First-principles data

- free-standing rutile (P42/mnm) TiO2(110) slab with 6 cation layers, 2×1 cell, bare faces, 2 lutetium in place of titanium and 1 oxygen vacancy per 38 Å² cell, dopants in the first cation layer from the surface: r2SCAN+rVV10 (remark: not checked against measurements) solution energy (taking up bixbyite Lu2O3 and giving off rutile TiO2) 0.597 eV per Lu, change on doping in the vacuum-level step (face near the dopants minus far face) -0.55 eV